Computed values

compound; symmetry; system; functional; absorption coefficient at 248 nm on HSE06's bands [per μm]; electronic permittivity by independent particles on HSE06's bands; Abbe number on HSE06's bands
MgZn3O4 (magnesium zinc oxide); No. 31; wavelength: 248; HSE06 with independent particles; 12.08; 3.22; 21.7